Simulation summary

1. low-density amorphous InGaZnO4 (mass density 5.53 g/cm³) containing an O_i defect, at a site where it rests at charge 0 as a peroxide ion, with O bonded to Zn at 2.05 Å, Zn at 2.05 Å, Zn at 2.35 Å, and O bonded to Zn at 2.14 Å, In at 2.20 Å, In at 2.26 Å, Fermi level at the conduction band minimum, against ½O2: HISS (remark: a learned potential made the glass; not checked against measurements, and a related check on crystals missed; a single hole may be bound too weakly; one site in one model) energy of formation for charge state -1 -0.14 eV
2. BI adsorbed on Mo(321): RPBE//rev-vdW-DF2 (remark: the same calculation in rev-vdW-DF2 missed its lab check; some starts fell apart, so it may be short-lived) formation energy w.r.t. BH3(g) + HI(g) + H2(g) -1.88 eV